crystal; space group; case; theory; remark; overall energy of reaction per atom etched [eV]
bulk AlF3; R-3c; etch reaction AlF3(s) + 2 C2H6(g) → AlF(C2H5)2(g) + 2 HF(g); r2SCAN+rVV10; -; 7.44
β-ZrF4(100) with one added ZrF4 unit; -; reaction Zr* + 4 F* + 4 HCl(g) → ZrCl4(g) + 4 HF(g) at the added Zr atom (originally bonded to 6 F), 1.54 nm² cell; r2SCAN+rVV10; this method missed its lab check on which materials etch; 2.82
amorphous Al2O3 with 7.2 F per nm²; -; reaction Al* + 3 F* + 3 Hacac(g) → Al vacancy + Al(acac)3(g) + 3 HF(g) at a top Al atom (originally bonded to 2 O and 2 F), 1.11 nm² cell; rev-vdW-DF2//r2SCAN+rVV10; "r2SCAN+rVV10 missed its lab check on which materials etch; one patch of a glass that a learned potential made; the surface is metastable, as it has a lower form"; 1.86
bulk ZrF4; C2/c; etch reaction ZrF4(s) + HI(g) → ZrF3I(g) + HF(g); HSE06-D3(BJ)//r2SCAN+rVV10; only r2SCAN+rVV10 has a lab check's verdict; 2.52
bulk crystalline GaF3; R-3c; etch reaction GaF3(s) + 2 HCOOH(g) → GaF(HCOO)2(g) + 2 HF(g); r2SCAN+rVV10; -; 2.31
amorphous HfO2 with 6.7 F per nm²; -; reaction Hf* + 4 F* + 2 Hacac(g) → Hf vacancy + HfF2(acac)2(g) + 2 HF(g) at a top Hf atom (originally bonded to 5 F and 1 O), 1.19 nm² cell; HSE06-D3(BJ)//r2SCAN+rVV10; "r2SCAN+rVV10 missed its lab check on which materials etch; one patch of a glass that a learned potential made; the surface is metastable, as it has a lower form"; 3.43